Simulation summary

| Compound | Symmetry | Case | Theory | Result |
|---|---|---|---|---|
| CdMgSi$_2$As$_4$ | I$\bar{4}$, No. 82 | - | PBEsol | average electron effective mass 0.12 m_0 |
| Al$_2$Ru | I4/mmm, No. 139 | +1% strain applied along the [110] axis | AM05 | energy difference ΔE with respect to the unstrained lattice 1.300 meV per atom; σ$_{uniaxial}$ (tensile > 0) 3.061 GPa |
| SrMgSn2Se4 | Cmmm | - | LAK | E$_{form}$ -1.02 eV atom⁻¹ |
| RhAu | I41/amd | - | optPBE-vdW | E$_{form}$ 0.18 eV atom⁻¹ |